Simulation summary

orthorhombic As$_{2}$In$_{3}$Sb (Cmc2$_{1}$), (110) surface plane, film thickness 8.6 Å; LDA (remark: doubtful: it includes the strain energy of another functional's geometry); surface energy: 0.54 J/m2
trigonal Al$_{2}$H$_{2}$Sr (P$\bar{3}$m1), (11$\bar{2}$0) surface plane, film thickness 13.5 Å; vdW-DF2 (remark: doubtful: it includes the strain energy of another functional's geometry); surface energy: 1.00 J/m2
PdAuBi4 (P21/c), (010) surface, 13.6 Å film; PBEsol; surface energy: 0.45 J/m2
monoclinic Ag$_{2}$Br$_{4}$Pb (C2/m), (110) surface plane, film thickness 12.7 Å; MS2 (remark: doubtful: it includes the strain energy of another functional's geometry); surface energy: 0.14 J/m2
rhombohedral Al$_{2}$Ga$_{3}$P$_{2}$Sb$_{3}$ (R3m), (11$\bar{2}$0) surface plane, film thickness 8.3 Å; PBEsol; surface energy: 0.56 J/m2
monoclinic Ga$_{3}$InN$_{2}$Sb$_{2}$ (Cm), (010) surface plane, film thickness 7.6 Å; r2SCAN+SOC (remark: doubtful: it includes the strain energy of another functional's geometry); surface energy: 0.34 J/m2
monoclinic NiO$_{4}$W (P2$_{1}$/c), (001) surface plane, film thickness 10.0 Å; r2SCAN; surface energy: 0.99 J/m2
trigonal In$_{6}$MgSn$_{2}$ (P$\bar{3}$m1), (11$\bar{2}$0) surface plane, film thickness 5.2 Å; optB88-vdW (remark: doubtful: it includes the strain energy of another functional's geometry); surface energy: 0.39 J/m2
hexagonal Pt$_{2}$Sc$_{3}$Sn$_{3}$ (P$\bar{6}$2m), (10$\bar{1}$0) surface plane, film thickness 19.3 Å; WC (remark: doubtful: it includes the strain energy of another functional's geometry); surface energy: 1.54 J/m2
Ga5PAs2Sb2 (Cm), (010) surface, 4.1 Å film; HSE06; surface energy: 0.47 J/m2
Co4CuSe8 (F-43m), (001) surface, 14.6 Å film; r2SCAN; surface energy: 0.43 J/m2
rhombohedral Al$_{4}$As$_{4}$InSb (R3m), (11$\bar{2}$0) surface plane, film thickness 6.2 Å; PET-OMAD-S+D3(BJ) (machine-learned potential); surface energy: 0.93 J/m2
CdSn3Se4 (P4/mmm), (110) surface, 14.7 Å film; optPBE-vdW (remark: doubtful: it includes the strain energy of another functional's geometry); surface energy: 0.32 J/m2
tetragonal AuCuGa$_{2}$La (P4/nmm), (110) surface plane, film thickness 6.5 Å; SOGGA (remark: doubtful: it includes the strain energy of another functional's geometry); surface energy: 1.35 J/m2
tetragonal AsCaLi (P4/nmm), (001) surface plane, film thickness 13.7 Å; PBEsol; surface energy: 0.60 J/m2
monoclinic Ba$_{7}$OSb$_{4}$ (C2/m), (010) surface plane, film thickness 8.5 Å; r2SCAN; surface energy: 0.47 J/m2